strontium scandate (Cmcm), La-for-Sr substitution, 1 in every 6 substituted by vdW-DF3-opt1 (remark: doubtful: it includes the strain energy of another functional's geometry) → substitution energy E$_{sub}$ -0.26 eV
Mg9Si5 (P63/m), Ga substituting for Si (site 2 of 3), 1 in 10 by r2SCAN+SOC → substitution energy E$_{sub}$ 0.19 eV
titanium trisulphide (P2$_{1}$/m), Li-for-Ti substitution, 1 in every 8 substituted by HSE06 (remark: doubtful: it includes the strain energy of another functional's geometry) → substitution energy E$_{sub}$ 4.89 eV
La$_{2}$Pd$_{6}$B (R-3m), P-for-B substitution, 1 in every 4 substituted by PBEsol → substitution energy E$_{sub}$ -1.08 eV
chalcopyrite magnesium silicon arsenide, Co-for-Si substitution, 1 in every 10 substituted by r2SCAN+rVV10 (remark: doubtful: it includes the strain energy of another functional's geometry) → substitution energy E$_{sub}$ 2.06 eV
zeta′-Au$_{5}$Sn, Y-for-Sn substitution, 1 in every 4 substituted by BEEF-vdW (remark: doubtful: it includes the strain energy of another functional's geometry) → substitution energy E$_{sub}$ -2.26 eV
FeNiAs (P-62m), Co-for-Ni substitution, 1 in every 9 substituted by r2SCAN (remark: not the ground state; doubtful) → substitution energy E$_{sub}$ 0.21 eV
PdAl$_{2}$ (Fm-3m), Fe-for-Pd substitution, 1 in every 16 substituted by OFR2 (remark: doubtful: it includes the strain energy of another functional's geometry) → substitution energy E$_{sub}$ 1.92 eV